Calculated properties

| crystal | space group | system | theory | remark | result |
|---|---|---|---|---|---|
| HfZrTiPd<sub>2</sub>Ni<sub>2</sub>As<sub>4</sub> | Pm | neutral arsenic vacancy (7-fold site), 44-atom supercell | optB88-vdW | - | computed ε(lowest unoccupied) − ε(highest occupied) 0.000 eV |
| As14AuTe20 | R3, rhombohedral | - | HSE06 | - | computed ε(lowest unoccupied) − ε(highest occupied) 0.000 eV |
| zircon-type hafnium silicate | - | vanadium-for-silicon substitution, substitution level 1/8 | DD-RSH-CAM | - | computed ε(lowest unoccupied) − ε(highest occupied) 5.769 eV; total spin magnetic moment of the cell 1 μ_B; maximum spin magnetic moment on a single atom 0.807 μ_B |
| Cd<sub>7</sub>S<sub>4</sub>Se<sub>3</sub> | R3 | arsenic-for-sulfur substitution (site 1 of 2), substitution level 1/8 | HSE06 | - | computed ε(lowest unoccupied) − ε(highest occupied) 0.000 eV |
| Cu3AsS4 | Pmn21 | W substituting for As, 1 in 4 | HSE06 | doubtful: a missing or small moment may come from starting with too little spin, or none | computed ε(lowest unoccupied) − ε(highest occupied) 0.000 eV |
| stannite Cu2HgSiTe4 | I-42m | Zn substituting for Cu, 1 in 8 | TM | - | computed ε(lowest unoccupied) − ε(highest occupied) 0.000 eV |
| Ga6P4AsSb | Pm | neutral P-on-Ga antisite (site 1 of 6), 24-atom cell | LDA | - | computed ε(lowest unoccupied) − ε(highest occupied) 0.000 eV |
| SbS | P-3m1 | As substituting for Sb (site 2 of 3), 1 in 24 | r2SCAN+D3(BJ) | - | computed ε(lowest unoccupied) − ε(highest occupied) 0.000 eV |